First-principles data

Within r2SCAN+rVV10, orthorhombic magnesium silicon nitride (temperature: 300) is found to have a phonon thermal conductivity κph in the direction where it is highest, from the Boltzmann equation with r2SCAN at 300 K of 62.80 W/mK, a κL (avg., isotopically pure, 300 K, r2SCAN-BTE) of 62.16 W/mK, a relative weight of four-phonon processes in the scattering of heat-conducting phonons at 300 K (r2SCAN Boltzmann transport) of 2 % and a phonon mean free path at 50% cumulative lattice thermal conductivity at 300 K (BTE, r2SCAN) of 218.1 nm.